DFT results

compound  symmetry  lab value  functional  theoretical VBM–CBM gap [eV]
SiC  Cmc2_1, no. 36  SiC (6H, P63mc): band gap 2.86 eV (300 K)  HSE06 hybrid DFT  3.26
Bi4Ge5Te11  Cm, no. 8  -  r2SCAN+D4  0.75
ScCa2NaS4  Cmmm, no. 65  -  HSE06 hybrid DFT  2.97
AlSbTe  P31m, no. 157  -  r2SCANh  2.33